formula & symmetry & case & functional & remark & result \\
\hline
theta-Al2O3 & C2/m & Hf on Al's site next to Si on Al's site, charge +1, spin 1/2, on the Al site with 4 O at a mean 1.77 Å and the Al site with 6 O at a mean 1.93 Å, about Cs symmetry, nucleus: Al with 6 O at 1.84 to 2.01 Å, 4.38 Å from the atom with the most spin & PBEsol on HSE06 geometries & this charge is never the stable one; the sign means little, as η is near 1 & ²⁷Al CQ -4.42 MHz \\
bare CoSi2(111), ending in a Si-Co-Si trilayer & - & Ni atom (bonded to 6 C, and to Si and Co of the surface) of intact adsorbed NiCp2, coverage 0.91 per nm² & PBEsol ΔSCF on r2SCAN+rVV10 geometries & its lab check passed, but had no case like this; partly dissociated, with a bond stretched by over 18%; its calibration, in a metal, may not carry over; less sure for a transition metal in a compound & BE(Ni 2p3/2) relative to the Fermi edge with single-line experimental calibration 852.90 eV \\
Pt2Al3 & P-3m1, No. 164 & freestanding 1.48 nm thick membrane with (01-12) surface orientation, made, 21 atomic layers & RPBE on rescaled r2SCAN geometries & this method missed its lab check on elements' work functions & work function Φ 4.55 eV \\
dehydroxylated α-quartz SiO2(0001) with siloxane bridges & - & etch step (*O)3SiF + HF(g) + NH3(g) → (*O)2SiF2 + *OH + NH3(g) (HF breaking the Si-O back bond, with NH3 as the proton's relay; once the site has reacted with 1 HF), 1.44 nm² cell & r2SCAN+rVV10 & - & interatomic distance between the newly bonded Si and F atoms in the product 1.57 Å; interatomic distance between the newly bonded O and H atoms in the product 0.97 Å \\
OH⁻ etching of the B–N bond of B(NH2)2–NHB(NH2)2 in water, a cluster representation of boron nitride & - & 3 further explicit waters, etchant at 1 mol/L, associative path & DLPNO-CCSD(T)/CBS//B3LYP-D4 plus ωB97M-V/SMD solvation & this method missed its lab check; the change with temperature is unreliable & log10 of the Eyring rate constant per bond (s⁻¹) at 80 °C and 1 M etchant -3.9 \\
O vacancy near the interface of amorphous Al2O3 on monolayer WSe2 & - & 4.1 Å into the amorphous Al2O3 from interface 1, at a site bonded to 4 Al & HSE06+D3(BJ) & one site in one model; one charge is only metastable; the glass itself may hold the carrier; includes a wider rearrangement of the stack; not converged with the cell's size; an unsure charge correction; a lower structure may be missing; this method missed its lab check & +2/+1 transition energy above the valence-band top of single-layer WSe2 2.67 eV; (+2/+1) thermodynamic charge transition level referenced to the conduction-band minimum of monolayer WSe2, positive downward -0.92 eV; thermodynamic charge-state transition energy (+2/+1) measured from the valence band top of amorphous Al2O3 5.01 eV; EC − Et (+2/+1, a-Al2O3) 0.43 eV; +2/0 transition energy above the valence-band top of single-layer WSe2 2.16 eV; (+2/0) thermodynamic charge transition level referenced to the conduction-band minimum of monolayer WSe2, positive downward -0.41 eV \\
ZnO & - & Vac_Zn–Ag_Zn pair, net spin 1 μB at charge -2 and 0 μB at charge -3 & HISS & the pair isn't bound at some charges; an unsure charge correction & mass-weighted structural difference ΔQ = (Σ mi ΔR_i²)^½ between charge states -2 and -3 5.64 amu^½ Å; maximum atomic displacement between charge states -2 and -3 0.54 Å \\
clean InN(0001)-2×2 with In adatoms & - & neutral Sc atom on In's site, 1.30 nm² cell & r2SCAN+rVV10 & - & Bader charge of the Sc atom (in an adatom's place) 1.43 e; Bader charge of the Sc atom (in the top atomic layer (a site that bears an adatom)) 1.82 e; Bader charge of the Sc atom (in the top atomic layer (a threefold site)) 1.87 e; q_Bader(Sc), third atomic layer 1.90 e; net atomic charge of Sc from Bader analysis, fifth atomic layer 1.91 e \\
near-interface H interstitial at SiO2 on GaN(1-100) & - & 0.9 Å into the amorphous SiO2 from interface 2, bonded to 1 O at charge +1, bonded to 1 Si at charge -1 & HSE06 & one site in one model; its depth differs with its charge; this method missed its lab check; includes rebonding & mass-weighted atomic displacement on charge capture or emission, ΔQ (+1/-1) 9.6 amu^½ Å \\
free-standing TiO2 in the rutile structure (P42/mnm, (001) slab, thickness = 10 cation layers) & - & 2×2 cell, with 3 × (O added as a peroxide) on each face per 84 Å² cell & r2SCAN+rVV10 & the same calculation in HSE06 missed its lab check; the k-mesh can miss a band edge & ionization energy from the bulk VBM averaged over both surfaces 7.05 eV \\
Sc_Ru in the first atomic plane of stepped Ru(10-15) & - & - & BEEF-vdW on rescaled rev-vdW-DF2 geometries & the same calculation in rev-vdW-DF2 missed its lab check on pure metals & substitutional formation energy E_form (Sc supplied by solid scandium, Ru removed to solid ruthenium) -2.01 eV; ΔE_seg (this site minus the equivalent site at 3.9 Å depth) -1.40 eV \\
amorphous InGaZnO_x (In/Ga/Zn molar ratio 3/1/2) & - & O atom (neighbours Zn at 2.04 Å (which has 5 O), In at 2.10 Å (5 O), In at 2.18 Å (5 O), In at 2.28 Å (5 O); 2.36 Å from the defect) at an O vacancy (charge +2; the missing O was bonded to 4 In; nearest metals In at 2.3 Å, In at 2.4 Å, In at 2.5 Å, In at 2.6 Å and Ga at 3.5 Å), 1 eV broadening, energy scale calibrated to ZnO's measured peak & r2SCAN with half a core hole & such values missed their lab check; a learned potential made the glass & leading-edge position of the O K-edge XAS at σ_abs = 0.25 Mb 531.22 eV; normalized first moment of the O K-edge XAS spectrum over 528–548 eV 538.52 eV; E_peak (O K-edge XAS, peak 1 of 5) 532.8 eV; O K-edge photoabsorption peak location (no. 2 of 5) 535.8 eV; hν at O K-edge XAS peak 3 of 5 538.7 eV; O K-edge NEXAFS peak position (4th of 5) 542.1 eV \\
bare GaSb(110) slab & - & etch step *Ga + *SbH2 + HCl(g) → *Ga-Cl + SbH3(g) (HCl turning SbH2 into SbH3; once the site has reacted with 2 HCl), 1.58 nm² cell & RPBE//r2SCAN+rVV10 & not checked against measurements & E_ads of the reactant (negative if bound) 0.00 eV; reaction energy from separated reactants to separated products 0.36 eV; overall reaction energy at the best site identified (reactants and products both separated) -0.50 eV; reaction energy before product desorption (relative to isolated reactants) 0.65 eV \\
Ti2AlN & P63/mmc & Sc on Ti's site & r2SCAN & - & QTAIM atomic charge q(Sc) 1.50 e; Sc site moment, m(Sc) 0 μ_B; Ω_rel 5.5 Å3; nearest Sc–N separation 2.15 Å \\
tetragonal lead titanium oxide & P4mm, tetragonal & cerium replacing lead & DD-RSH-CAM & not checked against measurements & zero-phonon line (ZPL) for electron capture at q = +2 2.69 eV; relaxation energy for electron capture in charge state +2 1.19 eV; average vibrational quantum for electron capture by a centre of charge +2 66 meV; lower limit of the Huang-Rhys parameter for electron capture at q = +2 18.0; classical CC-diagram barrier to nonradiative electron trapping by a defect of charge +2 0.48 eV; emission peak energy for radiative electron capture in charge state +2 1.51 eV \\
Si2Cl6 adsorbed on GaN(0001) with NH2 on 3/4 of the top Ga atoms and NH3 on the remaining 1/4 & - & coverage 0.95 per nm², intact & r2SCAN+rVV10 & the slab has an unscreened polarization field; at best metastable, as a reacted form is lower in r2SCAN+rVV10 & surface deformation energy 0.00 eV; molecular deformation energy on adsorption 0.07 eV; interaction energy of the strained adsorbate and surface in the distortion/interaction analysis -0.58 eV; change in nonlocal dispersion energy on adsorption -0.42 eV \\